DFT results

Within PBEsol, a sheet of As2Se3 is found to have an ionization potential of 5.14 eV.
Within r²SCAN, ordered ZrIn₀.₅Al₀.₅ (P4/mmm) is found to have a cell length a of 3.074 Å, a unit-cell parameter c of 8.714 Å, a density of 6.537 g/cc, a nearest-neighbor distance averaged over all atoms of 2.987 Å and a separation of the closest pair of atoms of 2.958 Å.
Within DD-r²SCANH, a Sb_Cd⁰ center in ordered Cs₀.₅K₀.₅CdSb (P-3m1) (24 atoms/cell) is found to have a computed energy separation between the highest filled and lowest empty states of 0.000 eV.
A Sc_Pd center (site 1 of 2) in D022 NbPd₃ (I4/mmm) (1 of 27 replaced) was studied in PET-OMat-S (machine-learned potential), where its energy of substitution equals 0.31 eV.